When a Si dangling bond (backed by three Si, a centre of the Pb family) near the interface of SiO2 on (001) silicon (0.9 Å into the Si from interface 1, total charge 0, reaction: Si-F + H2O → Si-OH + HF) is calculated with RPBE (remark: one path at one site in one model; the reactants have a lower arrangement; the products have a lower arrangement; not checked against measurements), the reaction energy ΔE_r (E_FS − E_IS) is -0.06 eV.
When Si dangling bond back-bonded to one Ge, one O and one Si near the interface of HfO2/SiO2 on Si0.5Ge0.5(001) pseudomorphically strained to Si (0.4 Å into the Si0.5Ge0.5 from interface 4, the lower (001) face of Si0.5Ge0.5 against SiO2, total charge 0, reaction: Si• + H2O → Si-OH + H) is calculated with RPBE (remark: one path at one site in one model; the released atom ends up bonded, not free; not checked against measurements), the reaction energy ΔE_r (E_FS − E_IS) is -0.11 eV.
When an As dangling bond (backed by one As, one Ga and one In) near the interface of Al2O3 on As-terminated In0.5Ga0.5As(001) (1.4 Å into the In0.5Ga0.5As from interface 2, the lower As-terminated (001) face of In0.5Ga0.5As against Al2O3, total charge 0, reaction: among the atoms of As• + H2S, a step that forms As-S) is calculated with r2SCAN (remark: one path at one site in one model; the start was held apart, and is no minimum; not checked against measurements), the reaction energy ΔE_r (E_FS − E_IS) is -0.32 eV.
We ran r2SCAN on a Si• dangling bond, back-bonded to C, C and O, near the SiO2/3C-SiC(001) interface (0.8 Å into the 3C-SiC from interface 1, total charge +1, reaction: Si-H + H on an anion → bare Si + H2) (remark: one path at one site in one model; the same calculation in HSE06 missed its lab check) and found that its reaction energy ΔE_r (E_FS − E_IS) is 0.06 eV.
When an O vacancy near the interface of a SiO2 layer on the polar faces of GaN (3.0 Å into the amorphous SiO2 from interface 1, the Ga face, (0001), of GaN against SiO2, total charge 0, reaction: among the atoms of Si-Si + HF, a step that breaks Ga-F, Si-Si and O-H and forms Ga-H, Si-F and Si-F) is calculated with HSE06 (remark: one path at one site in one model; not checked against measurements), the reaction energy ΔE_r (E_FS − E_IS) is -1.08 eV.
When a Si dangling bond (backed by two Si and one Ge, a centre of the Pb family) near the interface of SiO2 on Si0.75Ge0.25(001) pseudomorphic to Si (0.9 Å into the Si0.75Ge0.25 from interface 1, total charge 0, reaction: Si-H + H2S → Si-SH + H2) is calculated with HSE06 (remark: one path at one site in one model; the reactants have a lower arrangement; the products have a lower arrangement; not checked against measurements), the reaction energy ΔE_r (E_FS − E_IS) is 0.07 eV.
We ran RPBE on an O vacancy near the interface of amorphous La2O3 on amorphous SiO2 (1.2 Å into the amorphous SiO2 from interface 1, total charge 0, reaction: Si-Si + H2O → Si-OH + H-Si) (remark: one path at one site in one model; the reactants have a lower arrangement; not checked against measurements) and found that its reaction energy ΔE_r (E_FS − E_IS) is -0.97 eV.
When an O vacancy in the interfacial region of orthorhombic HfO2(100) on amorphous SiO2 (1.8 Å into the orthorhombic HfO2 from interface 1, total charge 0, reaction: the O vacancy + H2 → 2 H on its cations) is calculated with HSE06 (remark: one path at one site in one model; an end point may not be fully relaxed; the path dips below its end; not checked against measurements), the reaction energy ΔE_r (E_FS − E_IS) is -1.13 eV.